rSCAN predicts that TaAs (P-6m2) (+3% biaxial strain in the (0001) plane) has a density of states within about 0.2 eV of the Fermi level of 0.162 states/eV per atom, a mean Fermi velocity of 3.891 10⁵ m/s, an energy relative to the unstrained cell of 24.48 meV/atom and a mean in-plane stress, positive in tension of 7.260 GPa.
DFT (r2SCAN) gives CaF2-type CoSi2 (+1% (001) biaxial strain) a density of states within about 0.2 eV of the Fermi level of 0.315 states/eV per atom and a mean Fermi velocity of 8.050 10⁵ m/s.
DFT (PBE) predicts that orthorhombic CdAu2Pt4Li (Pmmm, no. 47) (+2.4% (001) biaxial strain) has a density of states within about 0.2 eV of the Fermi level of 0.500 states/eV per atom and a mean in-plane stress, positive in tension of 3.462 GPa.
RPBE predicts that orthorhombic Sn2Cu3Ni3 (Pmm2, no. 25) (+3.6% axial strain along [001] at fixed cross-section) has a density of states within about 0.2 eV of the Fermi level of 0.605 states/eV per atom.
DFT (PBE) gives La2ScFeO6 (P-6m2) (remark: not the ground state) a density of states within about 0.2 eV of the Fermi level of 0.274 states/eV per atom, a spin polarisation near the Fermi level of 13.03 % and a largest spin moment on one atom of 3.175 μB.
DFT (r2SCAN) gives tetragonal Os2LuSi2 (I4/mmm, no. 139) (-1.5% (100) biaxial strain) a density of states within about 0.2 eV of the Fermi level of 0.523 states/eV per atom, an energy relative to the unstrained cell of 8.119 meV/atom and a mean in-plane stress, positive in tension of -5.109 GPa.
TPSS gives PdIrSi2 (P21/m) a density of states within about 0.2 eV of the Fermi level of 0.236 states/eV per atom.
DFT (PBE) gives tetragonal Fe2BaAs2 (I4/mmm, no. 139) (-2.25% biaxial strain in (110), no Poisson relaxation) (remark: doubtful) a density of states within about 0.2 eV of the Fermi level of 0.630 states/eV per atom, an energy relative to the unstrained cell of 12.71 meV/atom and a mean in-plane stress, positive in tension of -4.650 GPa.